{"compound": "indium gallium aluminum phosphide (InGaAl5P7)", "space_group": "R3m, No. 160", "system": "neutral vacant phosphorus site (site 5 of 7), periodic cell with 42 atoms", "method": "DFT-HSE06", "remark": "doubtful: the run may have ended in a false, metastable or unconverged electronic or spin state", "theoretical largest gap near E_F [eV]": 0.414, "theoretical gap between the highest occupied and lowest unoccupied levels [eV]": 0.000, "net spin magnetisation per cell [μB]": 0.500, "largest local spin magnetic moment μ_spin [μB]": 0.049}
{"compound": "magnesium scandium oxide (Mg2Sc6O)", "space_group": "Fm-3m, No. 225", "system": "calcium replacing magnesium, 1-in-8 replacement", "method": "DFT-r2SCAN", "electronic density of states near the Fermi level (within about 0.4 eV) [states/eV per atom]": 1.085}